Crystal & System & Functional & Remark & Result \\
\hline
uptake of dissolved H$_3$PO$_4$ by the aqueous [VO$_2$(H$_2$O)$_4$]⁺ cation to form [VO$_2$(H$_3$PO$_4$)(H$_2$O)$_3$]⁺ with loss of one H$_2$O & ligand, in any protonation state: phosphate & ωB97M-V/SMD//B3LYP-D4 with no outer waters & not checked against measurements, and ωB97M-V/SMD's mean absolute error on binding constants is 8.1 log units & log K$_{eq}$ at 25 °C 0.9; standard reaction free energy ΔG° at 25 °C -5.1 kJ mol⁻¹ \\
the aqueous equilibrium [RuO(OH)4] + HF ⇌ [RuO2F(OH)(H2O)] + H2O & - & ωB97M-V/C-PCM//B3LYP-D4 with no outer waters & not checked against measurements, and ωB97M-V/SMD's mean absolute error on binding constants is 8.1 log units & log K$_{eq}$ at 25 °C -3.4 \\
solution-phase equilibrium H$_3$PO$_4$ + [Hf(OH)$_2$(H$_2$O)$_6$]²⁺ ⇌ [Hf(HPO$_4$)(H$_2$O)$_6$]²⁺ + 2 H$_2$O (solvent: water) & ligand, in any protonation state: phosphate & r2SCAN-D4/SMD//B3LYP-D4 with no outer waters & not checked against measurements, and ωB97M-V/SMD's mean absolute error on binding constants is 8.1 log units & log K$_{eq}$ at 25 °C 7.5 \\
the aqueous equilibrium [SnCl3(OH)(H2O)2] + Cl⁻ + H⁺ ⇌ [SnCl4(H2O)2] + H2O & - & LC-ωPBE-D3(BJ)/SMD//B3LYP-D4 with no outer waters and a literature proton hydration energy & not checked against measurements, and ωB97M-V/SMD's mean absolute error on binding constants is 8.1 log units & log K$_{eq}$ at 25 °C 8.2 \\
substitution step from [SiO(OH)$_3$]⁻ to [Si(C$_4$H$_4$O$_5$)(OH)$_3$]⁻ in water (C$_4$H$_6$O$_5$ consumed, H$_2$O released) & ligand, in any protonation state: L-malate & r2SCAN-D4/SMD//B3LYP-D4 with no outer waters & not checked against measurements, and ωB97M-V/SMD's mean absolute error on binding constants is 8.1 log units & log K$_{eq}$ at 25 °C 9.7 \\
complexation reaction [Hf(C$_2$H$_3$O$_2$)(OH)$_3$(H$_2$O)$_2$] + C$_2$H$_4$O$_2$ ⇌ [Hf(C$_2$H$_3$O$_2$)$_2$(OH)$_2$(H$_2$O)$_2$] + H$_2$O in aqueous medium & ligand, in any protonation state: acetate & PBE0-D3(BJ)/SMD//B3LYP-D4 with no outer waters & not checked against measurements, and ωB97M-V/SMD's mean absolute error on binding constants is 8.1 log units & log K$_{eq}$ at 25 °C 1.7 \\
reaction [BF(OH)$_2$] + HF ⇌ [BF$_2$(OH)(H$_2$O)] in aqueous solution & - & ωB97M-V/C-PCM//B3LYP-D4 with no outer waters & not checked against measurements, and ωB97M-V/SMD's mean absolute error on binding constants is 8.1 log units & log K$_{eq}$ at 25 °C 1.1 \\
the aqueous equilibrium [TaO(OH)3(H2O)2] + C3H7NO2 ⇌ [Ta(C3H7NO2)(OH)5] + H2O & ligand, in any protonation state: β-alaninate & PBE0-D3(BJ)/SMD//B3LYP-D4 with 12 explicit outer waters & not checked against measurements, and ωB97M-V/SMD's mean absolute error on binding constants is 1.8 log units & log K$_{eq}$ at 25 °C 2.3 \\
the aqueous equilibrium [TaF4(OH)(H2O)] + HF ⇌ [TaF5(H2O)2] & - & ωB97M-V/SMD//B3LYP-D4 with 12 explicit outer waters & not checked against measurements, and ωB97M-V/SMD's mean absolute error on binding constants is 1.8 log units & log K$_{eq}$ at 25 °C 0.3; standard reaction free energy ΔG° at 25 °C -2.0 kJ mol⁻¹ \\
complexation reaction [NbO(OH)₃(H₂O)₂] + NH₃ ⇌ [NbO(NH₃)(OH)₃(H₂O)] + H₂O in aqueous medium & - & ωB97M-V/C-PCM//B3LYP-D4 with no outer waters & not checked against measurements, and ωB97M-V/SMD's mean absolute error on binding constants is 8.1 log units & log K$_{eq}$ at 25 °C 3.3 \\
aqueous equilibrium [MoO3(OH)]⁻ + C3H6O3 ⇌ [MoO2(C3H4O3)(OH)(H2O)]⁻ & ligand, in any protonation state: L-lactate & ωB97M-V/C-PCM//B3LYP-D4 with no outer waters & not checked against measurements, and ωB97M-V/SMD's mean absolute error on binding constants is 8.1 log units & log K$_{eq}$ at 25 °C 3.4 \\
substitution step from [BF$_2$(OH)$_2$]⁻ to [BF$_3$(OH)]⁻ in water (HF consumed, H$_2$O released) & - & DLPNO-CCSD(T)/CBS//B3LYP-D4 plus ωB97M-V/SMD solvation with no outer waters & not checked against measurements, and ωB97M-V/SMD's mean absolute error on binding constants is 8.1 log units & log K$_{eq}$ at 25 °C 8.6 \\